monoclinic CsICl₆ (C2/c, monoclinic) / r2SCAN+rVV10 / C46: 0.3 GPa
trigonal Zn₇Ga₄Al (P3̄m1, trigonal) / r²SCAN / C11: 97.8 GPa / C12: 49.3 GPa / C13: 85.5 GPa / C33: 90.3 GPa / C44: 43.8 GPa / C14: -18.0 GPa
MgRu2Zn (P4mm) / r²SCAN / C11: 265 GPa / C12: 71.0 GPa / C13: 115 GPa / C33: 131 GPa / C44: 133 GPa / C66: 115 GPa
tetragonal WPt₂Ag (P4/mmm, tetragonal) / r²SCAN / C11: 398 GPa / C12: 105 GPa / C13: 154 GPa / C33: 286 GPa / C44: 86.8 GPa / C66: 68.9 GPa